DFT results

Os<sub>5</sub>Ru<sub>4</sub>As<sub>6</sub> (R3) was studied in r2SCAN+SOC (remark: doubtful: it includes the strain energy of another functional's geometry), where its energy of mixing ΔE<sub>mix</sub> (reference states: Ru<sub>3</sub>As<sub>2</sub> and Os<sub>3</sub>As<sub>2</sub>, both in space group P-3m1) equals -0.986 meV per atom.